| crystal | system | theory | remark | result |
|---|---|---|---|---|
| interstitial C near the interface of SiO2 on 4H-SiC(1-100) | 1.1 Å into the amorphous SiO2 from interface 1, bonded to 1 C + 1 O at charge +2, bonded to 1 O + 2 Si at charge -2 | HISS | one site in one model; one charge is only metastable; includes a wider rearrangement of the stack; the defect moves or rebonds away from this site; the same calculation in HSE06 missed its lab check | transition level above valence band of 4H-SiC (-1/-2) 4.07 eV |
| an O vacancy near the interface of Al2O3 on 4H-SiC(0001) | 5.4 Å into the amorphous Al2O3 from interface 1, the Si face, (0001), of 4H-SiC against Al2O3, at a site bonded to 3 Al | HSE06 | one site in one model; includes a wider rearrangement of the stack; a lower structure may be missing; this method missed its lab check | transition level above valence band of 4H-SiC (+2/0) 0.44 eV; transition level below conduction band of 4H-SiC (+2/0) 2.69 eV; transition level above valence band of amorphous Al2O3 (+2/0) 2.55 eV; transition level below conduction band of amorphous Al2O3 (+2/0) 2.89 eV |